| Crystal | Symmetry | Theory | Work function [eV] |
|---|---|---|---|
| Mo2BC(010) | Cmcm, no. 63 | r2SCAN meta-GGA | 4.12 |